When Sc substituting for W in WMoS4 (P-6m2) (1 in 4) is calculated with vdW-DF-C09 (remark: doubtful: the moment doesn't fit the electron count, so bands are partly filled on this k-mesh), the net magnetic moment of the simulation cell (spin only) is 1.104 Bohr magnetons and the largest atomic spin magnetic moment is 0.203 Bohr magnetons.
When a (110)-oriented V surface (Im-3m) (12.6 Å thin film) is calculated with PET-OMAD-S (machine-learned potential), the γ_surf is 2.44 J m-2. When V (bcc, Im-3m) is measured, the mean surface energy is 2.5 J/m².
When Ba2SnPbO6 (I4/m) is calculated with rVV10 (remark: doubtful: it includes the strain energy of another functional's geometry), the formation energy from the elements is -2.17 eV per atom.
We ran GGA-PBEsol on a sheet of ordered Sn0.5Ge0.5Te1.5Se0.5 and found that its DOS within ~0.4 eV of E_F is 0.523 states/eV per atom and its mixing energy relative to isostructural SnGeSe4 and SnGeTe4 sheets is 16.12 meV per atom.